At the r2SCAN+U level, UCdF6 [Fm-3m] shows an energy offset ΔE to the next same-spin valence band of 0.20 eV.
According to r2SCAN+rVV10 shifted to the HSE06 gap, SnS2 [I-42d] has a photon energy hν at the 1 per micron onset of direct absorption of 2.87 eV, a calculated energy difference ΔE (absorption onset minus band gap) of 0.08 eV, a photon energy hν at the 10 per micron onset of direct absorption of 3.41 eV, a linear absorption coefficient (direct transitions, 589 nm) of 0.00 per μm and an ideal solar conversion efficiency of a 0.5 micron thick PV cell without phonon-assisted absorption of 6.2 %.